Q: What does r2SCAN give for rhombohedral niobium molybdenum nickel silicide (NbMoNi₃Si) (R3m)?
A: The volume is 12.4 Å³ per atom.

Q: What does r2SCAN give for monoclinic IrPd₂₁Ge₈Te₆ (Cm)?
A: The volume is 17.5 Å³ per atom.

Task: estimate the r2SCAN result for trigonal Co-Ni-Cu compound Co₃NiCu₈ (P3m1).
Answer: volume 11.2 Å³ per atom

Task: estimate the r2SCAN result for orthorhombic Hf₅C₄N (Immm).
Answer: volume 12.3 Å³ per atom